Simulation summary

Task: estimate the transition-state theory on ωB97M-V//r2SCAN+rVV10 result for the reaction OH* + Hacac → acac* + H2O (Hacac = acetylacetone (enol)) on a-HfO<sub>2</sub> with a surface OH coverage of 6.7 per nm² (lateral cell area 1.19 nm², under 10 Pa of gas) (remark: r2SCAN+rVV10 missed its lab check on sticking probabilities; one patch of a glass that a learned potential made).
Answer: Arrhenius activation energy E<sub>a</sub> with the adsorbed state as initial state, T = 250 °C 0.46 eV, log10 of the forward rate constant from the adsorbed state (s⁻¹) at 250 °C 8.4, log10 of the back-reaction rate constant in s⁻¹ at 250 °C 9.3 and log10 γ (γ = reaction probability per collision) at 250 °C 0.0

Task: estimate the rev-vdW-DF2//r2SCAN+rVV10 result for MeOH adsorbed on amorphous Si3N4 with 4.3 NH2 and 4.3 NH per nm² (undissociated, 0.86 molecules/nm²) (remark: not checked against measurements; one small patch, and a learned potential made the glass; the surface is metastable, as it has a lower form).
Answer: E<sub>slab</sub>+ads − E<sub>slab</sub> − E<sub>ads</sub>,free -0.73 eV

Q: What does HISS give for interstitial H near the SiO<sub>2</sub>/Si<sub>0.75</sub>Ge<sub>0.25</sub>(001) interface, with Si<sub>0.75</sub>Ge<sub>0.25</sub> strained to match Si (d = 3.9 Å from interface 2 into Si<sub>0.75</sub>Ge<sub>0.25</sub>, q = +1: 2 Si neighbours, q = -1: 1 Si neighbours) (remark: one site in one model; a metastable level in HSE06; the same calculation in HSE06 missed its lab check)?
A: The +1/0 trap level above the Si<sub>0.75</sub>Ge<sub>0.25</sub> valence band edge is 0.81 eV and the 0/-1 trap level above the Si<sub>0.75</sub>Ge<sub>0.25</sub> valence band edge is 0.68 eV.

Q: What does r2SCAN give for an O atom (neighbours Ga at 1.84 Å (which has 4 O), Ga at 1.87 Å (5 O), In at 2.09 Å (5 O); 2.75 Å from the defect) at an O vacancy holding one H (charge +1; as H on metal; the missing O was bonded to 1 In, 1 Ga and 1 Zn; nearest metals Ga at 2.0 Å, In at 2.3 Å, Zn at 2.5 Å, Ga at 2.8 Å and Ga at 3.2 Å) in amorphous form of InGaZnO<sub>4</sub> (remark: such values missed their lab check; a learned potential made the glass)?
A: The C_Q(¹⁷O) is 5.98 MHz and the electric field gradient asymmetry parameter is 0.32.

Q: What does HSE06 give for L12 Al<sub>3</sub>Lu (r²SCAN geometry)?
A: The specific Sharvin conductance, (001) plane is 0.577 ×10¹⁵ S/m², the specific Sharvin conductance, (110) plane is 0.571 ×10¹⁵ S/m² and the specific Sharvin conductance, (111) plane is 0.546 ×10¹⁵ S/m².

Q: What does HSE06 on r2SCAN geometries give for 3C-SiC (F-43m) with N on 6.25% of the C sites (3.0×10²¹ cm⁻³) (periodic array of neutral dopants, at the undoped r2SCAN lattice, no spin-orbit coupling) (remark: not checked against measurements)?
A: The electron–dopant scattering potential (rms matrix element × cell volume) for states 1.44 Å⁻¹ apart and 0.00 eV from the band edge is 45 eV Å³.

Task: estimate the PBE0-D3(BJ)//ωB97X-D3(BJ) result for the gas-phase dissociative electron attachment e⁻ + Si(OMe)2(OiPr) → Si(OMe)(OiPr)⁻ + OCH3 (remark: not checked against measurements).
Answer: thermochemical threshold at 0 K 2.86 eV

Q: What does transition-state theory on r2SCAN+rVV10 give for the reaction [S]* + HfCl4 → Cl* + [S]HfCl3* at a full inhibitor layer of butanethiol (bound by BuSH → C4H9* + S* + ½ H2; 2.7 per nm²) on bare W(110) (1.48 nm² cell, gas at 10 Pa) (remark: not checked against measurements; an unconfirmed saddle; the top may be a constrained point on the way into the layer; with estimated vibrations)?
A: The log10 of the frequency factor for reaction of the adsorbed molecule in s⁻¹ at 250 °C is 11.8 and the log10 of the forward rate constant from the adsorbed state (s⁻¹) at 250 °C is 8.2.

Q: What does detailed balance with unit sticking on rev-vdW-DF2 give for CH<sub>3</sub> on Co/Si-terminated CoSi(100) (remark: this method missed its lab check on binding energies)?
A: The log10(k<sub>d</sub>/s⁻¹) for desorption at 200 °C is -6.6, the log10(k<sub>d</sub>/s⁻¹) for desorption at 300 °C is -2.6 and the log10(k<sub>d</sub>/s⁻¹) for desorption at 400 °C is 0.2.

Task: estimate the r2SCAN-D4//ωB97X-D3(BJ) (ωB97X-V for some structures) result for the bimolecular gas-phase addition step BH<sub>3</sub> + RuO<sub>4</sub> → RuH(O)<sub>3</sub>(BH<sub>2</sub>O) (remark: not checked against measurements; DFT didn't confirm the whole path; spin-contaminated; a lower saddle may exist).
Answer: enthalpy of the singlet transition state for step 2 of 2 relative to the separated reactants at 298 K -35.0 kJ/mol

Task: estimate the rev-vdW-DF2//r2SCAN+rVV10 result for the reaction O-H* + hexyne → O-(hexyne·H)* (hexyne = 3-hexyne) on model native oxide of W: a-WO<sub>3</sub>, 4.1 OH nm⁻² (simulation cell cross-section 1.46 nm²) (remark: r2SCAN+rVV10 missed its lab check on barriers; one patch of a glass that a learned potential made).
Answer: E<sub>a</sub> from the adsorbed state 0.99 eV and transition-state energy referenced to the reactants at infinite separation 0.16 eV

Task: estimate the a collision-limit estimate on ωB97M(2)//PBE0-D3(BJ) result for the gas-phase reaction InHF2 → InF2 + H (remark: not checked against measurements).
Answer: log10 of the upper limit to the high-pressure-limit rate constant (s⁻¹) at 200 °C -15.2, log10 of the upper limit to the high-pressure-limit rate constant (s⁻¹) at 300 °C -9.7 and log10 of the upper limit to the high-pressure-limit rate constant (s⁻¹) at 400 °C -5.8